First-principles data

Task: estimate the HSE06 result for BaCaMo2O8 in P-3m1.
Answer: ΔEf -2.53 eV per atom

Q: What does HSE06 give for thorium oxydifluoride (ThOF2) in Pm?
A: The calculated Eg is 7.11 eV.

Task: estimate the r²SCAN+D4 result for S3O4Br6 in C2.
Answer: net magnetic moment μ 0.00 Bohr magnetons per atom

Q: What does r²SCAN give for SrEu2F6 in Immm?
A: The density is 5.73 g/cm^3, the ΔE vs. competing phases is 0 meV atom⁻¹ and the atomization energy per atom is 5.41 eV per atom.